| compound | symmetry | case | functional | result |
|---|---|---|---|---|
| ScCo | Pm$\bar{3}$m | - | r²SCAN | B$_{0}$ 101 GPa |
| La$_{4}$GeS$_{2}$ | Cmcm | - | r²SCAN | average volume per atom 29.0 A^3/atom |
| Pt$_{4}$AgAu | Cm | - | r²SCAN | calculated VBM–CBM gap 0.00 eV |
| Pb3CdBr8 | P63mc | Tl on Pb's site | r2SCAN, against HSE06's band edges | min(E$_{T}$ − E$_{V}$, E$_{C}$ − E$_{T}$) for the deepest defect level 1.37 eV; acceptor ionization energy 1.37 eV; classical barrier for nonradiative carrier capture 0.55 eV; photon energy at the acceptor emission maximum 1.44 eV |
| CsKIn$_{2}$F$_{6}$ | Cm | - | r2SCAN+rVV10 | modulus of rigidity (G) 12 GPa; Young's modulus (Y) 33 GPa |
| Sc$_{12}$Hf$_{11}$WN$_{24}$ | P$\bar{3}$m1 | - | r²SCAN | B$_{0}$ 246 GPa |
| IrAl2 | Fm-3m | (331) surface | r²SCAN | electron work function 4.45 eV |
| Ba$_{6}$WO$_{6}$F$_{6}$ (10$\bar{1}$1) | R$\bar{3}$ | - | r2SCAN+rVV10 | surface formation energy 0.67 J/m² |
| MoPo2O7 | P21/c | interstitial K | r2SCAN, against HSE06's band edges | donor CTL below the CB minimum 0.88 eV; min(E$_{T}$ − E$_{V}$, E$_{C}$ − E$_{T}$) for the deepest defect level 0.88 eV |
| InTaO$_{3}$ (001) | C2/m | - | r²SCAN | surface formation energy 0.18 J/m² |
| ZnMo$_{2}$O$_{4}$ | C2/m | - | r2SCAN+U | calculated density 5.89 g cm⁻³; energy relative to competing phases 195 meV atom⁻¹ |
| CoIr2 | P63/mmc | - | r²SCAN | largest local moment 2.08 Bohr magnetons; net magnetization 0.00 T; magnitude of the spin polarization at the Fermi level 0.00 %; energy gain of the FM state over the most stable alternative spin configuration -87 meV per magnetic atom |
| Cu$_{3}$SbTe$_{4}$ (112) | I$\bar{4}$2m | slab: large | the study of adsorption in BEEF-vdW (on RPBE's structures) | BEEF-vdW ensemble uncertainty in the H adsorption energy 0.07 eV; BEEF-vdW ensemble standard deviation of the CO adsorption energy 0.12 eV; standard deviation of E$_{ads}$(H) − E$_{ads}$(CO) over the BEEF-vdW ensemble 0.14 eV |
| Sc$_{2}$AuGa | Fm$\bar{3}$m | neutral V$_{Ga}$ defect, in the gallium-rich limit | r²SCAN | defect formation energy 1.66 eV |
| HgF$_{2}$·H$_{2}$O | Pcca | - | G0W0 from r2SCAN | calculated E$_{g}$^G₀W₀ 3.79 eV |
| TaRh$_{6}$In$_{5}$ | P2/m | - | r²SCAN | enthalpy of formation -0.53 eV/atom |